- orthorhombic germanium(II) sulfide, temperature: 300, carriers: holes, doping: 19: AMSET in r²SCAN with spin-orbit coupling mobility of holes at 300 K by AMSET 31 cm²/(V s), Seebeck coefficient with 10¹⁹ holes per cm³ at 300 K by AMSET 300 μV/K, peak power factor with holes at 300 K by AMSET 9.7 μW/(cm K²) [measured: hole mobility = 70 cm²/(V s) (orthorhombic, 300 K)]